First-principles data

- RbKTeO4 [No. 40]: r²SCAN electron density-of-states effective mass 0.64 m0, N_c at 300 K 1.3e+19 cm⁻³, splitting between the lowest and second-lowest conduction bands 0.88 eV, hole effective mass m_h* 8.7 m0, hole DOS effective mass 12 m0, valence-band effective DOS at 300 K 1e+21 cm⁻³
- Fr2NaCmCl6 [No. 225]: r2SCAN+rVV10 electron density-of-states effective mass 18 m0, N_c at 300 K 1.9e+21 cm⁻³, spacing of the two lowest conduction bands in the spin channel of the CBM 0.14 eV, energy separation to the opposite-spin conduction band minimum 1.07 eV, hole effective mass m_h* 4.1 m0, hole DOS effective mass 6.1 m0
- Ba3Yb2O5Cl2 [No. 139]: r²SCAN electron density-of-states effective mass 19 m0, N_c at 300 K 2e+21 cm⁻³, spacing of the two lowest conduction bands in the spin channel of the CBM 0.00 eV, hole effective mass m_h* 4.7 m0, hole DOS effective mass 5.0 m0, valence-band effective DOS at 300 K 2.8e+20 cm⁻³
- CsFeH3CP2O10 [No. 14]: r2SCAN+U+rVV10 electron density-of-states effective mass 32 m0, N_c at 300 K 4.6e+21 cm⁻³, spacing of the two lowest conduction bands in the spin channel of the CBM 0.00 eV, hole effective mass m_h* 6.1 m0, hole DOS effective mass 11 m0, valence-band effective DOS at 300 K 8.9e+20 cm⁻³
- CsZnMoF6 [No. 74]: r2SCAN+U electron density-of-states effective mass 0.35 m0, N_c at 300 K 5.2e+18 cm⁻³, spacing of the two lowest conduction bands in the spin channel of the CBM 0.14 eV, energy separation to the opposite-spin conduction band minimum 0.19 eV, hole effective mass m_h* 4.2 m0, hole DOS effective mass 5.1 m0
- La4N2Te3 [No. 12]: r2SCAN+rVV10 electron density-of-states effective mass 0.64 m0, N_c at 300 K 1.3e+19 cm⁻³, splitting between the lowest and second-lowest conduction bands 1.22 eV, hole effective mass m_h* 0.99 m0, hole DOS effective mass 2.7 m0, valence-band effective DOS at 300 K 1.1e+20 cm⁻³
- Tl4IBr3 [No. 65]: r2SCAN+rVV10 electron density-of-states effective mass 0.51 m0, N_c at 300 K 9e+18 cm⁻³, splitting between the lowest and second-lowest conduction bands 0.23 eV, hole effective mass m_h* 0.40 m0, hole DOS effective mass 0.53 m0, valence-band effective DOS at 300 K 9.7e+18 cm⁻³
- Sr2Zn2O2TeSe [No. 156]: r²SCAN electron density-of-states effective mass 0.26 m0, N_c at 300 K 3.3e+18 cm⁻³, splitting between the lowest and second-lowest conduction bands 1.40 eV, hole effective mass m_h* 0.66 m0, hole DOS effective mass 2.1 m0, valence-band effective DOS at 300 K 7.4e+19 cm⁻³
- BaGe2As2 [No. 105]: r2SCAN+rVV10 electron density-of-states effective mass 0.81 m0, N_c at 300 K 1.8e+19 cm⁻³, splitting between the lowest and second-lowest conduction bands 0.44 eV, hole effective mass m_h* 0.30 m0, hole DOS effective mass 0.29 m0, valence-band effective DOS at 300 K 3.8e+18 cm⁻³
- MnIn2Zr2Se6 [No. 12]: r2SCAN+rVV10 electron density-of-states effective mass 3.1 m0, N_c at 300 K 1.4e+20 cm⁻³, spacing of the two lowest conduction bands in the spin channel of the CBM 0.04 eV, hole effective mass m_h* 0.33 m0, hole DOS effective mass 0.53 m0, valence-band effective DOS at 300 K 9.6e+18 cm⁻³
- K2BaNpS4 [P2/m]: r2SCAN+rVV10 electron density-of-states effective mass 9.7 m0, N_c at 300 K 7.6e+20 cm⁻³, spacing of the two lowest conduction bands in the spin channel of the CBM 0.00 eV, energy separation to the opposite-spin conduction band minimum 0.90 eV, hole effective mass m_h* 2.3 m0, hole DOS effective mass 2.1 m0
- LaY7O12 [No. 15]: r²SCAN electron density-of-states effective mass 0.63 m0, N_c at 300 K 1.2e+19 cm⁻³, splitting between the lowest and second-lowest conduction bands 0.24 eV, hole effective mass m_h* 4.3 m0, hole DOS effective mass 9.5 m0, valence-band effective DOS at 300 K 7.3e+20 cm⁻³